Calculated properties

According to r²SCAN ΔSCF on r²SCAN+rVV10 geometries, a surface Ga atom (bonded to 3 O, and to N of the adsorbate; 1.0 Å below the adsorbate-free surface's top heavy atom) beside reacted Zr(NMe2)4 (turned into C8H25N4Zr (with H from the slab, on Ga and O)) on amorphous InGaZnO₄ with 6.9 OH groups/nm² (coverage 0.86 per nm²) (remark: its lab check passed, but had no case like this; one small patch, and a learned potential made the glass; the surface is metastable, as it has a lower form; its calibration, in a metal, may not carry over; other products may be lower) has a BE(Ga 2p3/2) relative to E_vac of the surface prior to adsorption (single-line experimental calibration) of 1121.92 eV.